DFT results

DFT-LDA run on Ta2CrGe3C6 in P3m1, on the lattice of Ta2TiGe3C6 finished: calculated bandgap = 0.00 eV
r²SCAN+rVV10 run on SbBr3 (antimony tribromide) in P-31m, #162 finished: Hill-averaged shear modulus G_H = 6.51 GPa, E_VRH = 16.68 GPa, elastic modulus C11 = 29.41 GPa, elastic modulus C12 = 11.52 GPa, elastic modulus C13 = 4.61 GPa
DFT (PBEsol) run on TiPt7 in I4/mmm, #139 finished: ΔE_f = -0.48 eV atom⁻¹
DFT (PBEsol) run on Ti5Li3 in P4/mmm, #123 finished: elastic modulus C33 = 69.62 GPa, elastic modulus C44 = 17.78 GPa, Poisson's ratio (Voigt–Reuss–Hill average) = 0.376, longitudinal sound velocity v_l (polycrystalline) = 4.478 km s⁻¹, polycrystalline shear wave velocity = 1.998 km s⁻¹, Debye temperature derived from elastic moduli = 258.9 K
optPBE-vdW run on V2GaO6 in C2/m finished: net spin moment = 0.11 μB per atom
PBEsol+DMFT run on V4FeS4 in I4/m, #87 finished: calculated bandgap = 0.00 eV
hybrid DFT (HSE06) run on GaVO4 (gallium vanadate) in Cmcm, #63, on the lattice of AlVO4 finished: average nearest-neighbor distance = 1.731 Å, average distance from the Ga site to its 6 nearest neighbors = 1.957 Å
rVV10 run on AsSCl in P-1 finished: density = 3.221 g/cc, average nearest-neighbor distance = 2.357 Å, lattice parameter along the a axis = 3.957 Å, b-axis lattice constant = 6.119 Å, c-axis lattice parameter = 6.531 Å, average distance from the Cl site to its 3 nearest neighbors = 2.906 Å
SevenNet-l3i5 (machine-learned potential) run on NbW2AlC2 in P6_3/mmc, #194 (remark: without LO-TO splitting) finished: highest optical phonon frequency at Γ = 567 cm⁻¹
CHGNet 0.3.0+D3(BJ) (machine-learned potential) run on beta-lithium nitride, +3% shear strain between [11-20] and [1-100] finished: energy difference ΔE with respect to the unstrained lattice = 0.750 meV/atom, τ = 0.963 GPa
DFT (PBEsol) run on Y2Ir2Co in Immm, #71, at 10 GPa finished: volume = 17.6 Å³/atom
DFT (r2SCAN) run on FeIrN4 in P2_12_12, #18 finished: ΔE_f = 0.28 eV atom⁻¹
DFT (PBEsol) run on La4SSe5 in Immm, #71 finished: effective mass of electrons = 0.44 m₀
ωB97X run on KYbBr3 in Pm-3m, +0.75% biaxial strain in the (111) plane (remark: 4f levels left out) finished: calculated bandgap = 9.32 eV
hybrid DFT (HSE06) run on V2GeO6 in C2/m, #12, spins ferromagnetic finished: net spin moment = 0.22 μB per atom
hybrid DFT (HSE06) run on BaPbTiSe4 in P2_1/m, #11 finished: calculated bandgap = 2.57 eV
PBEsol+SOC run on CrAl in Fd-3m, #227, -1.5% biaxial strain in the (110) plane finished: net spin moment = 0.00 μB per atom
evGW@r²SCAN run on LiAs3O8 in C2/m, +3% biaxial strain in the (001) plane, other dimensions held finished: calculated bandgap = 4.41 eV
DFT (r2SCAN) run on Cs2K2CdAsP in R-3m, #166, R-3m order with 0% unlike pairs finished: energy difference ΔE with respect to the R3m ordered configuration = 0.000 meV/atom
DFT (PBEsol) run on Sb3S3O in P6_3/m, #176 (remark: doubtful) finished: near-Fermi-level density of states (DOS, window half-width ≈ 0.4 eV) = 0.277 states/eV per atom
DFT (r2SCAN) run on Ta7Ni6 in R-3m finished: elastic modulus C33 = 405.8 GPa, elastic modulus C44 = 87.21 GPa, Poisson's ratio (Voigt–Reuss–Hill average) = 0.297, longitudinal sound velocity v_l (polycrystalline) = 5.087 km s⁻¹, polycrystalline shear wave velocity = 2.733 km s⁻¹, Debye temperature derived from elastic moduli = 374.8 K
PET-OMAD-S (machine-learned potential) run on NbWC2 in Pmm2, #25, +1% uniaxial strain along [100] finished: volume = 10.8 Å³/atom
r²SCAN+D3(BJ) run on NbMoWSSe5 in Cm, #8, +3.6% biaxial strain in the (001) plane finished: volume = 21.6 Å³/atom
DFT (PBEsol) run on Sc5Ag4Al in P4/mmm finished: near-Fermi-level density of states (DOS, window half-width ≈ 0.2 eV) = 0.783 states/eV per atom, Hill-averaged shear modulus G_H = 34.96 GPa, E_VRH = 92.82 GPa, elastic modulus C11 = 112.7 GPa, elastic modulus C12 = 75.94 GPa, elastic modulus C13 = 79.21 GPa